First-principles data

## SrLaPd2As2 (space group P-3m1), (11-20) surface, 6.5 Å film
mTASK results
density of states within about 0.2 eV of the Fermi level: 0.693 states/eV per atom

## GaInAsSb (space group Cm), (010) slab, 4.3 Å film
PBEsol results
surface energy: 0.41 J/m²